Calculated properties

PET-MAD-S 1.6+D3(BJ) (machine-learned potential) gives Sr3PSb in Pmmn an E_form of -1.30 eV/atom. PET-OMat-S (machine-learned potential) predicts that Ti₉MnGe₇ in #143 (dopants close together) has a defect–defect interaction energy (negative if attractive) of 0.096 eV. MS-PBEl predicts that CdNb2O6 in C2/m (remark: doubtful) has an electron effective mass of 1.91 mₑ. GAM predicts that a neutral Nb vacancy (site 5 of 5) in Nb11W in Immm (36-atom cell) has an electronic DOS in a window of about ±0.4 eV centered on the Fermi energy of 1.309 states/eV per atom. DFT (r2SCAN) predicts that MnAu₅Cu in #123 has an electronic DOS in a window of about ±0.4 eV centered on the Fermi energy of 0.255 states/eV per atom and a max. atomic spin moment ms of 4.489 μ_B. DFT (r2SCAN) predicts that the point defect Al_{B} (next to 3 N) in B₅N₄As in #44 (1/25 substitution) (remark: doubtful: the cell isn't fully relaxed) has an electronic DOS in a window of about ±0.4 eV centered on the Fermi energy of 0.013 states/eV per atom. optB88-vdW predicts that the point defect Cu_{Ir} in Ca₃Ir₄Si₄ in #121 (1/12 substitution) has an electronic DOS in a window of about ±0.4 eV centered on the Fermi energy of 0.332 states/eV per atom. DFT (r2SCAN) gives NbMoAg₂Al₄ in #25 an electronic DOS in a window of about ±0.4 eV centered on the Fermi energy of 0.634 states/eV per atom. r²SCAN+D3(BJ) predicts that the (112̄0) face of 4H-elemental silver (7.2 Å thick) (remark: doubtful) has a work function of 4.13 eV. Experimentally, Ag (Fm-3m) has a work function of 4.7 eV (mean of literature values). DFT-LDA gives a neutral nitrogen antisite on the silver site in AgCN4H4 in P-1 (40-atom cell, from the pure elements) (remark: doubtful: it includes the strain energy of another functional's geometry) a defect formation energy of 3.29 eV. MEAM (force field) predicts that MoPt₄ in #87 (remark: without LO-TO splitting) has an ω_max(Γ) of 189 cm⁻¹. hybrid DFT (HSE06) predicts that BaInAuGe2 in I4mm has an electronic DOS in a window of about ±0.4 eV centered on the Fermi energy of 0.312 states/eV per atom. BEEF-vdW gives the (010) surface of Ta5W in Cmmm (13.9 Å film) an electronic DOS in a window of about ±0.2 eV centered on the Fermi energy of 1.243 states/eV per atom. hybrid DFT (HSE06) predicts that the (112̄0) face of LaYCu₂O₄ in #164 (3.7 Å thick) has a calculated bandgap energy of 3.74 eV. DFT (PBEsol) gives the (101) face of MgY₃Ir₂ in #123 (9.9 Å thick) a calculated bandgap energy of 0.00 eV. HISS predicts that the (010) surface of RhNbO4 in P2/c (5.7 Å film) has a calculated lowest direct band-gap energy E_dir of 3.791 eV. hybrid DFT (HSE06) gives the (110) face of Nb₃In in #123 (4.8 Å thick) a work function of 4.60 eV. hybrid DFT (HSE06) gives the point defect Ge_{P} (site 2 of 5) in In₅AlP₅Sb in #156 (1/15 substitution) a calculated widest gap in the density of states around EF of 0.529 eV and a calculated ε(lowest unoccupied) − ε(highest occupied) of 0.000 eV. TASK predicts that the point defect Hᵢ× in RbScCr₂O₈ in #12 (supercell of 48 atoms) has a total spin moment ms of the cell of 1 μ_B and a max. atomic spin moment ms of 1.012 μ_B. rev-vdW-DF2 predicts that the point defect Caᵢ× in Ca₂Pt₄Ga₃Al in #115 (supercell of 30 atoms) has an electronic DOS in a window of about ±0.4 eV centered on the Fermi energy of 0.403 states/eV per atom. DFT (PBEsol) predicts that Sc₂Au₄ZnGa in #166 has a frequency of the lowest Γ-point optical mode (negative values denote imaginary frequencies) of 37.59 cm⁻¹. hybrid DFT (HSE06) predicts that Ga₇P₄Sb₃ in #8 has a calculated ε(lowest unoccupied) − ε(highest occupied) of 0.087 eV. DFT (PBEsol) predicts that Cd substituting for Au in Y5Rh2Au in Fmmm (1 in 4) has a substitution energy of 1.12 eV. DFT (PBEsol) predicts that the (101) face of Cs₂TeCl₄I₂ in #139 (12.5 Å thick) has a surface energy γ of 0.05 J/m^2. hybrid DFT (HSE06) gives the (10-10) surface of PtPd3Te8 in P-3m1 (3.5 Å film) (remark: doubtful: this k-mesh is coarse for a metal) a conduction band minimum below the vacuum level of 4.36 eV. DFT (r2SCAN) predicts that FrAg₂CuS₂ in #12 has a harmonic mean of the directional hole effective masses of 0.689 mₑ. PET-OMAD-S (machine-learned potential) predicts that Ta2BP in P63/mmc (remark: without LO-TO splitting) has an ω_max(Γ) of 667 cm⁻¹. hybrid DFT (HSE06) gives a two-dimensional crystal of Hf₂SnSe₆ a conduction band minimum below the vacuum level of 5.51 eV. DFT (PBEsol) gives the point defect Zr_{Nb} in Ti₂NbB₄ in #71 (1/5 substitution) a substitution energy of -0.01 eV. DFT (PBEsol) predicts that a neutral Hf vacancy in HfCoNi4 in F-43m (24-atom cell, from the pure elements) has a defect formation energy of 5.59 eV. DFT (r2SCAN) predicts that MgTl₂SiTe₂Se₂ in #5 has an E_form of -0.63 eV/atom. BEEF-vdW predicts that the point defect Pb_{Al} (11-fold site) in Pt₂Al₃ in #164 (1/27 substitution) has a substitution energy of 2.53 eV.